Calculated properties

Formula & Space group & Theory & Energy relative to the composition-weighted average of HfWN$_2$O$_2$ and ZrWN$_2$O$_2$ in their Pc forms [meV per atom] \\
\hline
HfZrW2N4O4 & P1 & DFT (PBEsol) & 0.136 \\